| formula | space group | case | functional | smallest-magnitude principal value of the ¹⁴N hyperfine tensor [MHz] | ¹⁴N A-tensor eigenvalue of intermediate magnitude [MHz] | largest-magnitude principal component of the nitrogen-14 hyperfine interaction [MHz] | core polarisation term of the ¹⁴N isotropic HFCC [MHz] |
|---|---|---|---|---|---|---|---|
| cubic boron nitride | - | Co dopant on a B site (CoB), charge -1, spin 3/2, about Td symmetry, nucleus: N with 4 B at 1.56 to 1.58 Å, 3.0 Å from the atom with the most spin, mean of 12 alike | hybrid DFT (HSE06) | 0.09 | 0.17 | 0.73 | -0.07 |
| hexagonal gallium nitride | - | N–Mn defect pair (N_i–Mn_Ga), charge -1, spin 2, about Cs symmetry, nucleus: N with 1 N at 1.41 Å, 2 Ga at 1.85 to 2.02 Å and 1 Mn at 1.92 Å, part of the defect, 1.92 Å from the atom with the most spin, mean of 2 alike | hybrid DFT (HSE06) | 0.95 | 1.05 | -5.27 | 2.00 |
| wurtzite aluminum nitride | P6_3mc | Y dopant on an Al site (YAl), charge +1, spin 1/2, about Cs symmetry, nucleus: N with 3 Al at 1.85 to 1.88 Å and 1 Y at 2.14 Å, 3.68 Å from the atom with the most spin, mean of 2 alike | hybrid DFT (HSE06) | -0.54 | -0.81 | 3.02 | -1.26 |